| Compound | Case | Functional | Remark | Initial-state O 1s core-level binding energy shift relative to the O average in the defect-free film [eV] | Initial-state contribution to the O 1s binding energy shift, referenced to the same atom with no defect present [eV] |
|---|---|---|---|---|---|
| melt-quenched amorphous InGaZnO4 (quench rate 3 K/ps) | O atom (bonded to 1 In, 1 Ga and 2 Zn; 3.30 Å from the defect) at an O vacancy holding two H (charge +2; as one H on metal and a hydroxyl; the missing O was bonded to 2 In and 1 Ga; nearest metals Ga at 1.9 Å, In at 2.0 Å, In at 2.3 Å, Ga at 3.3 Å and Zn at 3.6 Å) | r²SCAN | not checked against measurements; a learned potential made the glass; without the cell's charged background, about 0.2 eV higher per unit of positive charge; with the core hole its sign may differ | 0.88 | 0.71 |